Calculated properties

We ran PBEsol on HSE06 geometries on a carbon dopant on an oxygen site next to a copper interstitial in α-quartz SiO2 (P3221) (charge 0, spin 1/2, about C1 symmetry, nucleus: O with 2 Si at 1.61 to 1.63 Å, 3.71 Å from the atom with the most spin) and found that its isotropic ¹⁷O hyperfine coupling a is -5.40 MHz, its axial ¹⁷O hyperfine coupling b (A∥ = a + 2b) is -1.00 MHz, its quadrupole coupling eQVzz/h of ¹⁷O is -5.33 MHz and its net spin on the atom (in its Voronoi cell) is 0.007 electrons.